Calculated properties

LuAl₃ (space group Pm3̄m), Lu–vacancy pair on the Al sublattice | RPBE (remark: not checked against measurements) | binding energy E_b (Al vacancy and Lu on Al's site, positive if bound) 0.18 eV
vacancy–impurity complex Ga_B–V_N in 2D h-BN (free-standing monolayer) | rev-vdW-DF2 (remark: not checked against measurements) | binding energy E_b (neutral defects, positive if bound) 3.76 eV
substitutional F on the S sublattice next to an adjacent V_S in the same S sublayer of unsupported monolayer 2H-MoS₂ | HSE06 hybrid DFT (remark: not checked against measurements) | binding energy E_b (neutral defects, positive if bound) 0.32 eV
LaSi₂ (space group I4₁/amd), V_La–V_Si complex | RPBE (remark: not checked against measurements) | binding energy E_b (Si vacancy and La vacancy, positive if bound) 0.02 eV
LiAl₃ (space group Pm3̄m), V_Al–V_Li complex | RPBE (remark: not checked against measurements; its lowest form is 2 × Li vacancy plus Li on Al's site) | binding energy E_b (Li vacancy and Al vacancy, positive if bound) 0.00 eV
Ni2Si (space group Pnma), Si on Ni's site paired with one Ni vacancy | DFT (PBEsol) (remark: not checked against measurements) | binding energy E_b (Ni vacancy and Si on Ni's site, positive if bound) 0.28 eV
two adjacent S vacancies across the layer in suspended single-layer 1T-ZrS₂ | rev-vdW-DF2 (remark: depends on the cell's size; the same atoms are lower as another defect; not checked against measurements) | binding energy E_b (neutral defects, positive if bound) -0.66 eV
Ti_Mo-V_Se defect pair in a free-standing 2H-MoSe₂ monolayer | HSE06 hybrid DFT (remark: not checked against measurements) | binding energy E_b (neutral defects, positive if bound) 0.39 eV
pair of oxygen atoms replacing neighboring selenium atoms on opposite faces of a free-standing 2H-phase WSe₂ monolayer | HSE06 hybrid DFT (remark: not checked against measurements) | binding energy E_b (neutral defects, positive if bound) 0.25 eV
Re_Mo-V_Te defect pair in a free-standing 2H-MoTe₂ monolayer | HSE06 hybrid DFT (remark: not checked against measurements) | binding energy E_b (neutral defects, positive if bound) 0.51 eV
CoSi₂ (space group Fm3̄m), V_Co–V_Si complex | DFT (PBEsol) (remark: not checked against measurements) | binding energy E_b (Si vacancy and Co vacancy, positive if bound) 0.18 eV
RuSi (space group Pm3̄m), V_Ru–V_Si complex | r2SCAN meta-GGA (remark: not checked against measurements) | binding energy E_b (Si vacancy and Ru vacancy, positive if bound) -0.31 eV